compound	symmetry	method	result
Ag5Br4Cl2	C2/m	r²SCAN+rVV10	400–700 nm absorption cross section per volume of a sphere in water in the small-particle limit 1.8 μm²/μm³; 700–1350 nm absorption cross section per volume of a sphere in water in the small-particle limit 7.6 μm²/μm³
Sr2Rh2Zn	Immm	DFT (r2SCAN)	⟨q_Bader⟩(Sr) 1.25 e; ⟨q_Bader⟩(Rh) -1.20 e; ⟨q_Bader⟩(Zn) -0.10 e
Sc2FeCo3	R-3m	DFT (r2SCAN)	relative change in magnetic moment per unit volumetric strain, (dM/M)/(dV/V) 1.07; bulk modulus under hydrostatic loading 137 GPa
Ba3Ga2	Cmmm	DFT (r2SCAN)	44 component of the elastic stiffness tensor in Voigt notation 12.5 GPa; 55 component of the elastic stiffness tensor in Voigt notation 15.1 GPa; 66 component of the elastic stiffness tensor in Voigt notation 4.3 GPa
Mg2Ru5GeB2	P4/mbm	DFT (r2SCAN)	Ru 4d electron count per atom (filled states) 7.5; centroid of the occupied Ru 4d PDOS (E_F = 0) -2.45 eV; Ge 4s electron count per atom (filled states) 1.3; centroid of the occupied Ge 4s PDOS (E_F = 0) -9.69 eV; Ge 4p electron count per atom (filled states) 2.8; centroid of the occupied Ge 4p PDOS (E_F = 0) -4.15 eV
V2NiAu	P4/mmm	r²SCAN+SOC	vanadium orbital moment m_orb for S ∥ c -0.019 μ_B; vanadium orbital moment m_orb for S ∥ a -0.007 μ_B
YPdCu4	P-6m2	DFT (r2SCAN)	11 component of the elastic stiffness tensor in Voigt notation 190 GPa; 12 component of the elastic stiffness tensor in Voigt notation 98.2 GPa; 13 component of the elastic stiffness tensor in Voigt notation 91.3 GPa; 33 component of the elastic stiffness tensor in Voigt notation 223 GPa; 44 component of the elastic stiffness tensor in Voigt notation 38.5 GPa
GaPuO4(OH)2	P-1	DFT (r2SCAN)	average electron effective mass 9.10 m_0